DFT results

According to HSE06, hexagonal Hf6AlGaP (P-6, hexagonal) has a density of states within about 0.2 eV of the Fermi level of 0.396 states/eV per atom.